## polar Pca2₁ phase of HfO₂ with 6.25 cat.% Y and 6.25 cat.% P, zero external stress, single Hf₂₈Y₂P₂O₆₄ SQS cell, concerted ferroelectric switching by O migration across the cation layers via Pbcm
HSE06 on r²SCAN+rVV10 geometries results
remark: not checked against measurements
ΔE_sw (switching barrier): 223.2 meV per formula unit

## polar Pca2₁ phase of HfO₂ with 3.12 cat.% Y and 3.12 cat.% V, zero pressure, single Hf₃₀YVO₆₄ SQS realization, uniform (no nucleation or domain walls) switching through the tetragonal phase
PBEsol results
remark: not checked against measurements; the tetragonal structure is distorted
ΔE_sw (switching barrier): 53.0 meV per formula unit
end-point energy difference of the switching path (final minus initial) at fixed dopant arrangement: -4.1 meV per formula unit
P_s along c (ΔP/2): 50.2 μC/cm²

## Hf₀.₅Zr₀.₅O₂ (polar orthorhombic, No. 29) doped with Al on 6.25% of cation sites and Cl on 3.12% of anion sites, zero pressure, single Hf₁₅Zr₁₅Al₂O₆₂Cl₂ SQS realization, lowest switching path found with all atoms free to move independently, 32 f.u.
r²SCAN+rVV10 results
remark: not checked against measurements
ΔE_sw (switching barrier): 32.9 meV per formula unit

## polar orthorhombic (Pca21) Hf₀.₅Zr₀.₅O₂ with Ca on 6.25% of the cation sites and compensating vacancies on 3.12% of the O sites, (111)-oriented film at -2% epitaxial strain, biaxial, one Hf₁₅Zr₁₅Ca₂O₆₂ special quasirandom structure, uniform switching in which polar layers become spacers and vice versa
HSE06 on r²SCAN+rVV10 geometries results
remark: not checked against measurements
ΔE_sw (switching barrier): 57.1 meV per formula unit

## wurtzite Al0.75Sc0.25N with O on 6.25% of the anion sites and compensating vacancies on 2.08% of the cation sites, (0001) film at -3% biaxial strain, one quasi-random Al35Sc12N45O3 cell, uniform polarization reversal through the layered hexagonal structure
PBEsol results
remark: not checked against measurements
ΔE_sw (switching barrier): 462.6 meV per formula unit
end-point energy difference of the switching path (final minus initial) at fixed dopant arrangement: 9.3 meV per formula unit

## wurtzite-type Al₀.₇₅Sc₀.₂₅N containing 2.08 at.% substitutional phosphorus on an anion basis, zero pressure, single Al₃₆Sc₁₂PN₄₇ SQS realization, lowest switching path found with all atoms free to move independently, 48 f.u.
r²SCAN+rVV10 results
remark: not checked against measurements
ΔE_sw (switching barrier): 67.7 meV per formula unit

## silicon-doped wurtzite Zn₀.₆₇Mg₀.₃₃O (2.08% of the cation sites) with 2.08% compensating cation vacancies, stress-free, single Zn₃₀Mg₁₆SiO₄₈ special quasirandom structure, collective polarization reversal through the hexagonal-BN-like intermediate
HSE06 on r²SCAN+rVV10 geometries results
remark: not checked against measurements
ΔE_sw (switching barrier): 62.1 meV per formula unit

## wurtzite AlN:Mg,Zr (25 cation% Mg, 25 cation% Zr, substituted only in every second basal plane), no applied stress, Al₂₄Mg₁₂Zr₁₂N₄₈ supercell, polarity inversion in 48 f.u. via the lowest-energy unconstrained route found
PBEsol results
remark: not checked against measurements
ΔE_sw (switching barrier): 27.8 meV per formula unit

## polar Pca2₁ phase of HfO₂ with 6.25 cat.% Y and 6.25 cat.% Ta, (001) film, ε_xx = ε_yy = -2%, single SQS cell (Hf₂₈Y₂Ta₂O₆₄), lowest unconstrained switching pathway found, 32 f.u. switched
PBEsol results
remark: not checked against measurements; the path passes a structure below both polar states
ΔE_sw (switching barrier): 30.9 meV per formula unit

## polar orthorhombic (Pca21) Hf0.5Zr0.5O2 with Sr on 3.12% of the cation sites and compensating vacancies on 1.56% of the O sites, (111) film at 0% biaxial strain, one quasi-random Zr16Hf15SrO63 cell, lowest unconstrained path found for polarization reversal in 32 formula units
PBEsol results
remark: not checked against measurements
ΔE_sw (switching barrier): 44.2 meV per formula unit

## polar orthorhombic (Pca21) ZrO2, (011) film at -2% biaxial strain, uniform polarization reversal with oxygen crossing the cation planes, through Pbcm
LDA results
remark: not checked against measurements
ΔE_sw (switching barrier): 126.4 meV per formula unit
P_s along c (ΔP/2): 65.1 μC/cm²

## Mg/V co-substituted wurtzite AlN with cation-site fractions of 8.33% Mg and 4.17% V, zero pressure, single Al₄₂Mg₄V₂N₄₈ SQS realization, lowest switching path found with all atoms free to move independently, 48 f.u.
r²SCAN results
remark: not checked against measurements
ΔE_sw (switching barrier): 80.9 meV per formula unit

## polar orthorhombic (Pca21) Hf₀.₅Zr₀.₅O₂ with Lu on 6.25% of the cation sites and compensating vacancies on 1.56% of the O sites, (111) film, ε_xx = ε_yy = 0%, single SQS cell (Hf₁₅Zr₁₅Lu₂O₆₃), lowest unconstrained switching pathway found, 32 f.u. switched
LDA results
remark: not checked against measurements; its saddle is one of uniform reversal
ΔE_sw (switching barrier): 36.8 meV per formula unit

## polar orthorhombic (Pca21) HfO₂ with Mg on 3.12% of the cation sites and compensating vacancies on 1.56% of the O sites, (001) film, ε_xx = ε_yy = +2%, single SQS cell (Hf₃₁MgO₆₃), lowest unconstrained switching pathway found, 32 f.u. switched
r²SCAN results
remark: not checked against measurements; the path passes a structure below both polar states; its saddle is one of uniform reversal
ΔE_sw (switching barrier): 12.6 meV per formula unit

## ZnO (wurtzite), Ca content 16.7% of cation sites, stress-free, single Zn₄₀Ca₈O₄₈ special quasirandom structure, collective polarization reversal through the hexagonal-BN-like intermediate
r²SCAN results
remark: not checked against measurements
ΔE_sw (switching barrier): 92.2 meV per formula unit
end-point energy difference of the switching path (final minus initial) at fixed dopant arrangement: 0.7 meV per formula unit
P_s along c (ΔP/2): 75.6 μC/cm²

## Zn/Hf co-substituted wurtzite Al₀.₆₇Sc₀.₃₃N with cation-site fractions of 4.17% Zn and 4.17% Hf, zero pressure, single Al₂₈Sc₁₆Hf₂Zn₂N₄₈ SQS realization, lowest switching path found with all atoms free to move independently, 48 f.u.
HSE06 on r²SCAN+rVV10 geometries results
remark: not checked against measurements
ΔE_sw (switching barrier): 53.3 meV per formula unit